DFT results

With PBEsol ΔSCF on r²SCAN+rVV10 geometries, we obtain for (OH + H)/Si0.5Ge0.5(100) (Si–OH and Ge–H on each dimer, alternate sides of the row) (remark: one random arrangement of the alloy) an EB(Si 2p3/2) (interior site ~6 Å deep, E_vac = 0, calibrated to one experimental line) of 103.76 eV.